Simulation summary

| formula | system | theory | remark | reacting Al-S distance at the transition state [Å] | reacting Al-C distance at the transition state [Å] | reacting C-Ru distance at the transition state [Å] |
|---|---|---|---|---|---|---|
| clean ruthenium (0001) surface | reaction [C4H9S]* + Al(iBu)3 → iBu* + [C4H9S]Al(iBu)2 (Al(iBu)3 = triisobutylaluminium) at a full inhibitor layer of butanethiol (bound by BuSH → C4H9S* + ½ H2; 5.7 per nm²), less one molecule per cell,, 1.57 nm² supercell | r2SCAN+rVV10 | an inhibitor lifts off the surface, over an unknown barrier; an unconfirmed saddle | 2.25 | 2.53 | 2.47 |